Calculated properties

Calculations on a Zn atom (neighbours O at 1.95, 1.99, 1.99 and 2.22 Å; nearest metal Ga at 3.03 Å; 2.03 Å from the defect) at an O vacancy (charge +1; the missing O was bonded to 1 In, 1 Ga and 2 Zn; nearest metals Ga at 1.9 Å, Zn at 2.0 Å, In at 2.5 Å, Zn at 2.6 Å and Zn at 3.3 Å) in amorphous InGaZnO4 with HSE06 on r²SCAN geometries (remark: a learned potential made the glass; it may ionize in a larger cell; this form is never the stable one in HSE06) yield a s-like net spin within the atom's PAW radius of 0.017 electrons, a p-electron spin moment of the atom within its PAW sphere of 0.016 electrons and a d component of the site-projected spin magnetisation (PAW sphere) of 0.007 electrons.
Calculations on a Zn atom (neighbours O at 1.93, 1.99, 2.00 and 2.24 Å; H at 1.70 Å; nearest metal Zn at 2.78 Å; 1.7 Å from the defect) at interstitial H (charge 0; as H on metal; nearest metals Zn at 1.7 Å, Zn at 1.7 Å, Zn at 2.6 Å, Zn at 3.3 Å and Ga at 3.4 Å) in amorphous multicomponent oxide with In, Ga and Zn cations in a mole ratio of 1:3:6 with r²SCAN (remark: a learned potential made the glass; the structure isn't a minimum in HSE06; this form is never the stable one in HSE06) yield a s-like net spin within the atom's PAW radius of -0.012 electrons, a p-electron spin moment of the atom within its PAW sphere of -0.008 electrons and a d component of the site-projected spin magnetisation (PAW sphere) of 0.080 electrons.
With HSE06 on r²SCAN geometries, we obtain for an H atom (nearest O at 0.989 and 2.92 Å; its O has Ga at 1.90 Å (which has 5 O), Ga at 1.96 Å (4 O)) at an O vacancy holding two H (charge +1; as one H on metal and a hydroxyl; the missing O was bonded to 3 Ga; nearest metals Ga at 1.8 Å, Ga at 1.9 Å, Ga at 2.3 Å, Zn at 2.8 Å and Ga at 3.0 Å) in amorphous Ga-Zn-O with Ga:Zn = 5:1 (remark: a learned potential made the glass; this form is never the stable one in HSE06) a s-like net spin within the atom's PAW radius of -0.002 electrons.
With LAK on r²SCAN geometries, we obtain for an In atom (neighbours O at 2.04, 2.10, 2.10, 2.25 and 2.37 Å; nearest metal Ga at 2.97 Å; 2.33 Å from the defect) at an O vacancy (charge +1; the missing O was bonded to 1 In and 2 Ga; nearest metals Ga at 1.8 Å, Ga at 1.8 Å, In at 2.3 Å, Zn at 3.1 Å and Ga at 3.4 Å) in amorphous multicomponent oxide with In, Ga and Zn cations in a mole ratio of 1:1:2 (remark: a learned potential made the glass; this form is never the stable one in HSE06) a s-like net spin within the atom's PAW radius of -0.002 electrons, a p-electron spin moment of the atom within its PAW sphere of 0.001 electrons and a d component of the site-projected spin magnetisation (PAW sphere) of 0.006 electrons.
With r²SCAN, we obtain for a Zn atom (neighbours O at 1.92, 1.95 and 1.96 Å; H at 1.72 Å; nearest metal Zn at 2.84 Å; 1.72 Å from the defect) at interstitial H (charge 0; as H on metal; nearest metals Zn at 1.7 Å, Zn at 1.7 Å, Zn at 2.5 Å, Zn at 2.9 Å and Zn at 3.0 Å) in amorphous In-Zn-O with In:Zn = 1:5 (remark: a learned potential made the glass; the structure isn't a minimum in HSE06; this form is never the stable one in HSE06) a s-like net spin within the atom's PAW radius of -0.006 electrons, a p-electron spin moment of the atom within its PAW sphere of 0.010 electrons and a d component of the site-projected spin magnetisation (PAW sphere) of 0.046 electrons.
With HSE06 on r²SCAN geometries, we obtain for a Zn atom (neighbours O at 1.87 and 1.89 Å; nearest metal Zn at 2.64 Å; 1.74 Å from the defect) with the most spin in its sphere at an O vacancy (charge +1; the missing O was bonded to 4 Zn; nearest metals Zn at 1.7 Å, Zn at 1.9 Å, Zn at 2.1 Å, Zn at 2.5 Å and Zn at 3.4 Å) in amorphous Ga-Zn-O with Ga:Zn = 1:5 (remark: a learned potential made the glass; this form is never the stable one in HSE06) a s-like net spin within the atom's PAW radius of 0.054 electrons, a p-electron spin moment of the atom within its PAW sphere of 0.063 electrons and a d component of the site-projected spin magnetisation (PAW sphere) of 0.015 electrons.
Calculations on an O atom (neighbours Ga at 1.85 Å (which has 3 O), Zn at 1.88 Å (3 O), Zn at 1.92 Å (4 O); 3.3 Å from the defect) at an O vacancy (charge +1; the missing O was bonded to 3 Ga; nearest metals Ga at 1.9 Å, Ga at 2.3 Å, Zn at 2.8 Å, Ga at 3.0 Å and Zn at 3.4 Å) in amorphous Ga-Zn-O with Ga:Zn = 1:1 with LAK on r²SCAN geometries (remark: a learned potential made the glass; this form is never the stable one in HSE06) yield a s-like net spin within the atom's PAW radius of 0.007 electrons and a p-electron spin moment of the atom within its PAW sphere of 0.057 electrons.
Calculations on a Ga atom (neighbours O at 1.83 and 1.85 Å; H at 1.58 Å; nearest metal In at 3.11 Å; 1.58 Å from the defect) at an O vacancy holding one H (charge 0; as H on metal; the missing O was bonded to 3 Ga; nearest metals Ga at 1.8 Å, Ga at 2.1 Å, Ga at 2.3 Å, Ga at 3.2 Å and Ga at 3.3 Å) in amorphous In-Ga-O with In:Ga = 1:5 with r²SCAN (remark: a learned potential made the glass; it may ionize in a larger cell; this form is never the stable one in HSE06) yield a s-like net spin within the atom's PAW radius of 0.038 electrons, a p-electron spin moment of the atom within its PAW sphere of 0.068 electrons and a d component of the site-projected spin magnetisation (PAW sphere) of 0.011 electrons.
Calculations on an In atom (neighbours O at 2.01, 2.13, 2.19 and 2.22 Å; nearest metal Ga at 2.86 Å; 1.91 Å from the defect) with the most spin in its sphere at an O vacancy (charge +1; the missing O was bonded to 3 In and 1 Ga; nearest metals In at 1.9 Å, In at 2.3 Å, In at 2.5 Å, Ga at 2.8 Å and In at 3.8 Å) in amorphous multicomponent oxide with In, Ga and Zn cations in a mole ratio of 3:2:1 with LAK on r²SCAN geometries (remark: a learned potential made the glass; it may ionize in a larger cell; this form is never the stable one in HSE06) yield a s-like net spin within the atom's PAW radius of 0.078 electrons, a p-electron spin moment of the atom within its PAW sphere of 0.059 electrons and a d component of the site-projected spin magnetisation (PAW sphere) of 0.006 electrons.
With r²SCAN, we obtain for an H atom (neighbours Zn at 1.68 Å (which has 4 O), Zn at 1.99 Å (4 O); nearest O at 2.35 and 2.55 Å) at interstitial H (charge 0; as H on metal; nearest metals Zn at 1.7 Å, Zn at 2.0 Å, Zn at 2.5 Å, In at 2.6 Å and Zn at 3.0 Å) in amorphous multicomponent oxide with In, Ga and Zn cations in a mole ratio of 5:1:6 (remark: a learned potential made the glass; the structure isn't a minimum in HSE06; this form is never the stable one in HSE06) a s-like net spin within the atom's PAW radius of 0.159 electrons.
Calculations on a Ga atom (neighbours O at 1.82, 1.89, 1.90 and 1.92 Å; nearest metal Zn at 3.03 Å; 4.65 Å from the defect) at an O vacancy (charge +1; the missing O was bonded to 2 Ga and 1 Zn; nearest metals Ga at 1.6 Å, Zn at 2.6 Å, Ga at 2.7 Å, Ga at 2.9 Å and Ga at 3.1 Å) in amorphous multicomponent oxide with In, Ga and Zn cations in a mole ratio of 1:2:1 with LAK on r²SCAN geometries (remark: a learned potential made the glass; this form is never the stable one in HSE06) yield a s-like net spin within the atom's PAW radius of 0.005 electrons, a p-electron spin moment of the atom within its PAW sphere of 0.004 electrons and a d component of the site-projected spin magnetisation (PAW sphere) of 0.002 electrons.
With LAK on r²SCAN geometries, we obtain for an O atom (neighbours Ga at 1.88 Å (which has 4 O), In at 2.05 Å (5 O), In at 2.23 Å (6 O); 2.46 Å from the defect) at an O vacancy (charge +1; the missing O was bonded to 1 In and 2 Ga; nearest metals Ga at 1.7 Å, Ga at 2.0 Å, In at 2.3 Å, In at 3.5 Å and In at 3.5 Å) in amorphous In-Ga-O with In:Ga = 1:1 (remark: a learned potential made the glass; this form is never the stable one in HSE06) a s-like net spin within the atom's PAW radius of 0.007 electrons and a p-electron spin moment of the atom within its PAW sphere of 0.057 electrons.
With r²SCAN, we obtain for an In atom (neighbours O at 2.11, 2.18, 2.19, 2.19, 2.28 and 2.52 Å; nearest metal Zn at 3.03 Å; 4.16 Å from the defect) at interstitial H (charge 0; as H on metal; nearest metals Zn at 1.7 Å, In at 2.2 Å, Zn at 2.6 Å, Ga at 3.0 Å and Ga at 3.2 Å) in amorphous multicomponent oxide with In, Ga and Zn cations in a mole ratio of 5:1:3 (remark: a learned potential made the glass; the structure isn't a minimum in HSE06; this form is never the stable one in HSE06) a s-like net spin within the atom's PAW radius of -0.001 electrons, a p-electron spin moment of the atom within its PAW sphere of 0.001 electrons and a d component of the site-projected spin magnetisation (PAW sphere) of 0.001 electrons.